Compound, Space group, System, Method, Result
α-Al2O3, "R-3c, no. 167", "Si_Al-Vac_Al complex, charge 0, spin 1, about C1 symmetry, nucleus: Al with 6 O at 1.80 to 2.07 Å, 1.94 Å from the atom with the most spin, mean of 2 alike", HSE06, ²⁷Al quadrupolar coupling constant 2.36 MHz; η_EFG 0.62; spin density integrated over the atom's Voronoi cell -0.006 electrons; spin-up minus spin-down s occupation in the atom's PAW sphere -0.002 electrons; site-projected net spin of p character (PAW sphere) -0.003 electrons; d-orbital spin population in the atom's PAW sphere -0.001 electrons
wurtzite AlN, P63mc, "Cl on N's site, charge -1, spin 1/2, about Cs symmetry, nucleus: Al with 4 N at 1.83 to 1.90 Å, 5.22 Å from the atom with the most spin, mean of 4 alike", HSE06, ²⁷Al quadrupolar coupling constant -3.75 MHz; η_EFG 0.41; spin density integrated over the atom's Voronoi cell 0.005 electrons; spin-up minus spin-down s occupation in the atom's PAW sphere 0.002 electrons; site-projected net spin of p character (PAW sphere) 0.002 electrons